Calculated properties

We ran HSE03 on tetragonal Mn<sub>2</sub>IrGe (P4/mmm) and found that its lowest optical phonon at the zone centre (negative if imaginary) is 122.1 cm⁻¹.
When cubic TaNiCu<sub>4</sub> (F-43m) is calculated with r2SCAN meta-GGA, the lattice constant a is 6.655 Å, the density is 11.13 g/cm³, the mean distance to the nearest neighbour is 2.482 Å and the mean distance from Cu to its 6 nearest neighbours is 2.353 Å.
We ran HSE06 hybrid DFT on monoclinic Ba<sub>3</sub>Sr<sub>3</sub>O<sub>2</sub>Se<sub>4</sub> (C2) and found that its computed band gap is 2.65 eV.
When orthorhombic Cu<sub>2</sub>ZnSnS<sub>2</sub>Te<sub>2</sub> (Fmm2) (at 4 GPa) is calculated with r2SCAN meta-GGA, the volume is 22.7 Å³ per atom.